1. Sr2MnO3Cl(100) slab (space group P4/nmm), 9.6 Å film: PBEsol surface energy 0.84 J/m2
2. YGe3(100) slab (space group Cmcm), 4.0 Å film: HSE06 theoretical band gap 0.00 eV
3. cubic Laves phase YbIr2, neutral Ir antisite on the Yb site, 24-atom cell: HSE06 density of states within about 0.4 eV of the Fermi level 0.567 states/eV per atom
4. RuPdP(110) slab (space group F-43m), 3.9 Å film: r²SCAN theoretical band gap 0.00 eV
5. Ba2PrSbO6(10-10) slab (space group R-3), 3.5 Å film: PBEsol+SOC largest spin moment on one atom 1.357 μB, largest orbital moment on one atom, in size 0.626 μB
6. BaCu2GaS4(100) slab (space group I-42m), 15.8 Å film: r²SCAN (remark: doubtful: the cell's symmetry or starting geometry may have kept it from a lower structure) distance between the film's outermost nuclei 15.34 Å
7. ilmenite zinc metastannate, Au dopant on a Zn site, 1 in 8: HSE06 theoretical gap between filled and empty levels 1.773 eV, net spin moment of the cell 1 μB, largest spin moment on one atom 0.577 μB
8. RbKPtTe2 (space group Imm2): HSE06 theoretical band gap 1.61 eV